MnGeCl4 (C2/m), sheet, 2 layers | PBEsol+SOC | largest spin moment on one atom: 4.425 μB | largest orbital moment on one atom, in size: 0.003 μB
Ti2VSn2S10 (C2/m) | HSEsol | largest spin moment on one atom: 1.073 μB
Ba₂SrCl₆ (P-62m, #189), sulfur dopant on a chlorine site (12-fold site), with 8.33% sulfur | HSE (remark: doubtful) | largest spin moment on one atom: 0.785 μB
Mn₃TeO₈ (C2/m, #12) | HSE (remark: not the ground state) | largest spin moment on one atom: 3.455 μB
CuRhF6 (P-31c) | TASK | largest spin moment on one atom: 0.917 μB
VSb₃Se₈ (R-3m, #166), nanosheet, 2 layers thick | v2-sregTM | largest spin moment on one atom: 1.565 μB
VCo₃Ni₄(100) surface (I4/mmm, #139), t_film = 5.2 Å | r²SCAN (remark: doubtful) | largest spin moment on one atom: 2.143 μB
KMnVF₆(11-20) surface (P312, #149), t_film = 5.5 Å | GGA-PBEsol | largest spin moment on one atom: 4.051 μB
MgVO₃(110) surface (Cmcm, #63), t_film = 4.7 Å | HSE | largest spin moment on one atom: 0.642 μB
BaNiSe₂O₈ (R-3, #148) | GAM | largest spin moment on one atom: 1.587 μB
ReOCl4 (I4) | BEEF-vdW | largest spin moment on one atom: 0.693 μB
beta-BeO, rhodium dopant on a beryllium site, 1 out of 16 | HSE (remark: doubtful: two programs disagree under PBEsol) | largest spin moment on one atom: 2.220 μB